Calculated properties

compound	space group	system	method	remark	result	lab value
gold chromium telluride AuCrTe2	P-3m1	-	vdW-DF-cx	-	atomic volume 22.9 Å3/atom	-
cubic niobium nitride	-	-	revPBE	-	DOS within ~0.2 eV of EF 0.512 states/eV per atom; average electron speed at the Fermi level 8.040 10⁵ m/s; energy difference ΔE with respect to the wurtzite phase -186.7 meV per atom	-
tin titanium molybdenum selenide SnTiMoSe6	Cm	-	rev-vdW-DF2	-	average of the 3 shortest interatomic distances from the Se site 2.624 Å	-
Al2NCl	-	atomically thin sheet	GGA-PBE	-	unit-cell parameter a 3.210 Å; cell length b 9.440 Å; mean nearest-neighbor separation 1.953 Å; thickness between the outermost atoms 5.787 Å; minimum first-shell coordination distance d_min of N 1.827 Å; maximum first-shell N–neighbour separation r_max 1.837 Å	-
intermetallic Fe2Co3Pd3	Pmmm	-	EAM (force field)	-	lowest ω_opt(Γ) (< 0 if imaginary) 113.2 cm⁻¹	-
intermetallic SrTl	Pm-3m	-	GGA-PBE	-	unit-cell parameter a 4.116 Å	a = 4.03 Å (cP2)
cesium lithium molybdate (CsLiMoO4)	I-4	-	GGA-PBE	-	atomic volume 21.3 Å3/atom	-
iron nickel boride FeNiB2	Pmc21	-	TPSS	doubtful: the average over energy may be far from the value at the Fermi level itself, and can even change the other way	DOS within ~0.2 eV of EF 0.306 states/eV per atom	-
molybdenum aluminum carbide Mo4AlC3	P63/mmc	uniaxial strain ∥ [11-20]: +1.5%	r²SCAN	-	c lattice constant 23.23 Å; ρ 7.609 g/cm³; mean nearest-neighbor separation 2.203 Å; minimum first-shell coordination distance d_min of C 2.050 Å; maximum first-shell C–neighbour separation r_max 2.236 Å; mean transverse normal strain -0.436 %	-
cubic perovskite rubidium tin iodide	-	-	r²SCAN	-	formation energy -1.11 eV/atom	-
rubidium niobium chloride RbNbCl6	-	atomically thin sheet	HSE06@PBE	-	theoretical band gap 3.80 eV	-
Ca2TiMoO6	P4/mmm	on the lattice of Ca2TiMnO6	HSE03	-	theoretical band gap 0.00 eV	-
calcium titanium iron oxide Ca2TiFeO6	P4/mmm	-	GGA-PBEsol	-	DOS within ~0.2 eV of EF 0.255 states/eV per atom; degree of spin polarisation around EF -82.94 %; largest single-site spin moment (m_max) 2.072 μ_B	-
8H-zinc sulfide	-	biaxial ε∥ = +0.8%, (0001) plane	GGA-PBE	-	hole conductivity effective mass (directional harmonic mean) 0.395 mₑ; energy relative to the unstrained structure 0.912 meV per atom; direction-averaged in-plane stress σip (positive for tension) 1.095 GPa	unstrained ZnS (phase not stated): hole mass = 0.58 m_e (300 K, zincblende and wurtzite not distinguished)
intermetallic CrFeCoNi	Pmm2	-	MACE-MPA-0 (machine-learned potential)	without LO-TO splitting	highest optical phonon frequency at Γ 238 cm⁻¹	-
Al2NP	P-4m2	-	r²SCAN	-	bulk modulus 130 GPa	-